[HSE06 + one-dimensional multiphonon theory] monoclinic HfO2 (space group P21/c), Mg_{Hf}–H_{i} pair, net spin 1 μB at charge 0 and 0 μB at charge -1 (remark: one charge is never the lowest (negative U); the host also self-traps holes; from an extrapolated curve; near or past the s-wave limit, so it only shows fast capture; such values missed their lab check badly, and real capture can be far faster): hole capture cross-section σ_p at 300 K via direct multiphonon emission, defect charge q = -1 before capture = 3.6e-14 cm², hole capture cross-section σ_p at 150 K via direct multiphonon emission, defect charge q = -1 before capture = 3e-14 cm², hole capture cross-section σ_p at 450 K via direct multiphonon emission, defect charge q = -1 before capture = 3.9e-14 cm², direct multiphonon hole capture coefficient at 300 K for the defect in charge state -1 = 2.4e-07 cm³/s, E_a(σ_p) near 300 K, q = -1 before capture = 0.01 eV
[DD-r2SCAN] alpha-quartz SiO2 (space group P3221), Ga on Si's site next to Mg on Si's site, in its lowest form at each charge (remark: not checked against measurements): (0/-) CTL above the VBM = 4.29 eV